Computed values

When a free-standing (0001) film of 10 cation layers cut from wurtzite (P63mc) ZnO (2×2 cell, with 2 × (F⁻ added on the positive face and H⁺ added on the negative face) per 36 Å² cell) is calculated with r2SCAN+rVV10 (remark: not checked against measurements; rough), the E(triplet) − E(singlet) is 2.5 eV.